Calculated properties

Calculations on CaAuCu (space group Imm2, orthorhombic) with LAK (remark: doubtful: it includes the strain energy of another functional's geometry) yield a formation energy per atom of -0.48 eV/atom. Calculations on CsAuCaTe<sub>2</sub> (space group Cmme, orthorhombic) with HSE06 yield a formation energy per atom of -1.14 eV/atom. Calculations on Mg<sub>2</sub>CdZn<sub>3</sub>Te<sub>6</sub> (space group P3m1, trigonal) with PET-OMat-S (machine-learned potential) yield a formation energy per atom of -0.59 eV/atom. With PBEsol, we obtain for NbAuAl (space group P-6m2, hexagonal) a formation energy per atom of -0.29 eV/atom.